Simulation summary

With optB86b-vdW, we obtain for Al4CuPdSc2 in Amm2, no. 38 (remark: doubtful: it includes the strain energy of another functional's geometry) an energy of formation of -0.63 eV per atom. With MS-B86bl, we obtain for the (101) BiSc2O2 surface in I4/mmm, no. 139 (3.5 Å thick) a density of states within about 0.2 eV of the Fermi level of 0.289 states/eV per atom. With HSE06+D3(BJ), we obtain for As substituting for Te (site 5 of 5) in Hf3STe5 in P3m1 (1 in 20) a density of states within about 0.4 eV of the Fermi level of 0.142 states/eV per atom. Calculations on the (100) surface of BaPd2SnSb in P4/nmm (4.7 Å film) with r²SCAN+SOC yield a density of states within about 0.2 eV of the Fermi level of 0.704 states/eV per atom. With GAM, we obtain for S substituting for Br in a sheet of CdMn2Br6 (1 in 24) a net spin moment of the cell of 39 μB and a largest spin moment on one atom of 4.528 μB. Calculations on the (001) AlAg surface in Fd-3m, no. 227 (8.0 Å thick) with r²SCAN+D4 yield a calculated band gap of 0.00 eV. Calculations on neutral V_C in AlTa2C in R3m, no. 160 (28-atom supercell, elemental reference states) with mBEEF (remark: doubtful: it includes the strain energy of another functional's geometry) yield a defect formation energy of 2.18 eV. With HSE06, we obtain for Cd substituting for Cu in 3R beta-CuCNS in R3m (25% Cd) (remark: doubtful) a net spin moment of the cell of 0.500 μB and a largest spin moment on one atom of 0.146 μB. With LDA, we obtain for the (110) Ni3Sr2 surface in Cmce, no. 64 (4.5 Å thick) a calculated band gap of 0.00 eV. Calculations on SnCu2GeO6 in Pmm2, no. 25 with r²SCAN+rVV10 (remark: doubtful: it includes the strain energy of another functional's geometry) yield an energy of mixing from CuGeO3 and CuSnO3 in the Pmma structure of 89.66 meV/atom. Calculations on Ba_Sr in CrScSr3O6 in R-3c, no. 167 (doped with 8.33% barium) with r²SCAN (remark: not the ground state) yield a net spin moment of the cell of 12 μB and a largest spin moment on one atom of 2.497 μB. With LDA, we obtain for the (010) InBi3Te6 surface in Cmc21, no. 36 (7.6 Å thick) an ionization potential of 5.26 eV. Calculations on CoRh2Ru in R-3m, no. 166 with GGA-PBEsol yield a volume of 12.8 Å³ per atom. Calculations on Br substituting for Se in Cs4KCuO2Se in P4/mmm (1 in 4) with r²SCAN+D4 (remark: doubtful: the moment doesn't fit the electron count, so bands are partly filled on this k-mesh) yield a net spin moment of the cell of 0.750 μB and a largest spin moment on one atom of 0.006 μB. With MACE-MPA-0+D3(BJ) (machine-learned potential), we obtain for neutral Cd_Mg in Zn2CdMgO4 in R3m, no. 160 (32-atom supercell, elemental reference states) a defect formation energy of 3.48 eV. Calculations on the (11-20) PdIr2Fe surface in R-3m, no. 166 (6.7 Å thick) with HSE06 yield a net moment of 1.11 μB per atom. Calculations on Cu_Al in alpha2-AlTi3 (1 out of 12) with LDA (remark: doubtful: the moment doesn't fit the electron count, so bands are partly filled on this k-mesh) yield a net spin moment of the cell of 0.506 μB and a largest spin moment on one atom of 0.036 μB. With r²SCAN, we obtain for O substituting for N (next to 1 Y and 5 Zr) in YZr2N3 in I4/mmm (1 in 15) a density of states within about 0.4 eV of the Fermi level of 0.256 states/eV per atom. Calculations on the (110) PdPt8 surface in I4/mmm, no. 139 (17.6 Å thick) with GGA-PBEsol yield a surface energy of 2.26 J/m². With HSE06, we obtain for the (110) RhRuHf2 surface in Fm-3m, no. 225 (4.6 Å thick) (remark: doubtful: it includes the strain energy of another functional's geometry) a surface energy of 1.87 J/m². With PET-OMat-S (machine-learned potential), we obtain for the (11-20) Al3NiCo2 surface in P3m1, no. 156 (8.1 Å thick) a surface energy of 1.52 J/m². With r²SCAN, we obtain for AlLa4SbSeS in P-1, no. 2 an energy of formation of -1.56 eV per atom. With r²SCAN, we obtain for Hf2MoRu in P4/mmm an energy of formation of -0.41 eV per atom. With LDA, we obtain for the (110) CoMoTiHf surface in F-43m, no. 216 (6.6 Å thick) a work function of 4.18 eV. Calculations on the (11-20) Ru surface in R-3m, no. 166 (4.0 Å thick) with GGA-PBEsol yield a density of states within about 0.2 eV of the Fermi level of 1.522 states/eV per atom. Calculations on the (11-20) AuMgP surface in P3m1, no. 156 (10.3 Å thick) with HISS+SOC yield a calculated smallest direct gap of 0.555 eV. With r²SCAN, we obtain for the (100) Ir2Si surface in Pnma, no. 62 (7.9 Å thick) a density of states within about 0.2 eV of the Fermi level of 0.677 states/eV per atom. With r²SCAN, we obtain for Cu3SrGe2 in P63/mmc, no. 194 a lattice constant a of 4.119 Å and a lattice constant c of 14.46 Å. With SevenNet-l3i5 (machine-learned potential), we obtain for AgTi4C3 in P63/mmc, no. 194 a shear modulus (Hill average) of 83.70 GPa, a Young's modulus (Hill average) of 214.0 GPa, an elastic constant C11 of 321.7 GPa, an elastic constant C12 of 112.4 GPa, an elastic constant C13 of 91.43 GPa and an elastic constant C33 of 234.3 GPa. With r²SCAN, we obtain for Al3Cu2NiY3 in P31m, no. 157 a lattice constant a of 6.973 Å and a lattice constant c of 4.011 Å. Calculations on PtCaGe in P213, no. 198 with PET-OMat-S (machine-learned potential) yield an energy of formation of -0.82 eV per atom. Calculations on Ta2Zr4C5 in C2/m, no. 12 with LDA yield an energy of formation of -0.93 eV per atom.